First-principles data

brizziite (NaSbO3) was studied in PBEsol, with HSE06's band energies, where its weighted hole mobility, the mobility times the density-of-states mass to the power 3/2 equals 53 cm²/(V s) and its hole mobility in the basal plane, where the crystal is tetragonal, trigonal or hexagonal equals 0.0 cm²/(V s).

trigonal Ag2KCsTe2 in P-3m1, #164 was studied in PBEsol, with HSE06's band energies, where its weighted hole mobility, the mobility times the density-of-states mass to the power 3/2 equals 52 cm²/(V s) and its hole mobility in the basal plane, where the crystal is tetragonal, trigonal or hexagonal equals 340 cm²/(V s).

Within PBEsol, with HSE06's band energies, LiSbO3 in R-3 is found to have a weighted hole mobility, the mobility times the density-of-states mass to the power 3/2 of 69 cm²/(V s) and a hole mobility in the basal plane, where the crystal is tetragonal, trigonal or hexagonal of 1 cm²/(V s).

trigonal Al2Mg2Se5 in P-3m1, #164 was studied in PBEsol, with HSE06's band energies, where its weighted hole mobility, the mobility times the density-of-states mass to the power 3/2 equals 31 cm²/(V s) and its hole mobility in the basal plane equals 35 cm²/(V s).